DFT results

GGA-PBEsol gives K2TeCl4I2 (#139) a V/N of 33 Å^3/atom. r2SCAN meta-GGA gives La3Rh2InGa2 (#38) a V/N of 24 Å^3/atom. PET-OMat-S+D3(BJ) (machine-learned potential) predicts that AgSbGa2S5 (#156) has a V/N of 22 Å^3/atom. GGA-PBEsol predicts that LaYSeS (#160) has a V/N of 24 Å^3/atom. r2SCAN meta-GGA predicts that GaAl2PAs2 (#12) has a V/N of 18 Å^3/atom. GGA-PBEsol predicts that Hf2Ga5 (P4/mbm) has a V/N of 18 Å^3/atom. SevenNet-l3i5+D3(BJ) (machine-learned potential) gives M-DyNbO4 a V/N of 12 Å^3/atom. MACE-MPA-0 (machine-learned potential) gives epsilon-FeSi a V/N of 11 Å^3/atom. r2SCAN meta-GGA gives RuCu (#187) a V/N of 13 Å^3/atom. r2SCAN meta-GGA gives Hf2WPt (#65) a V/N of 18 Å^3/atom. GGA-PBEsol gives ordered Cs0.25Rb0.75AuO (#44) a V/N of 24 Å^3/atom. GGA-PBEsol gives Sr2Pt2InSn3 (#1) a V/N of 24 Å^3/atom. GGA-PBEsol gives LuGe (#11) a V/N of 20 Å^3/atom. GGA-PBEsol gives LaYSc8Ni10 (I4/mmm) a V/N of 16 Å^3/atom. TPSS predicts that Pb2TiSnO6 (I4mm) has a V/N of 13 Å^3/atom. GGA-PBEsol gives ordered Cd0.25Hg0.75Se0.75Te0.25 (#160) a V/N of 30 Å^3/atom.